First-principles data

Formula; Space group; Functional; Result
Cu2SnSTe2; Imm2; HSE06; average DOS within approximately ±0.4 eV of the Fermi level 0.114 states/eV per atom
LaRuGe; P4/nmm; HSE06; average volume per atom 22.1 Å3/atom
CaZnBiH; P3m1; RPA@r2SCAN; enthalpy of formation -0.47 eV/atom
GdTaO4; P2/c; PBEsol; enthalpy of formation -3.34 eV/atom